Computed values

At the r2SCAN level, Mn3FeB4 in Pm shows an elastic constant C11 of 483 GPa, an elastic constant C12 of 121 GPa, an elastic constant C13 of 90.0 GPa, an elastic constant C22 of 540 GPa, an elastic constant C23 of 161 GPa and an elastic constant C33 of 367 GPa. According to r2SCAN, SrRhGe2Si in I4mm has an avg. Bader charge (Sr) of 1.38 e, an avg. Bader charge (Rh) of -0.99 e, an avg. Bader charge (Ge) of -0.13 e and an avg. Bader charge (Si) of -0.13 e.